Computed values

| Compound | System | Functional | Remark | Result |
|---|---|---|---|---|
| a-Si3N4 with an areal density of 4.3 per nm² for NH2 and 4.3 per nm² for NH | pentakis(dimethylamido)tantalum adsorbed, 1.16 nm² cell | optB88-vdW//r2SCAN+rVV10 | not checked against measurements; one patch of a glass that a learned potential made; the slab has a lower form | adsorption energy for molecular (undissociated) adsorption, negative if favorable -1.27 eV |
| one Ag-for-Al substitution 5.4 Å deep in Al3Ti(110) with Al termination | - | rev-vdW-DF2 | this method missed its lab check on pure metals | energy to replace one aluminum atom with silver using the elemental solids as reservoirs 0.97 eV |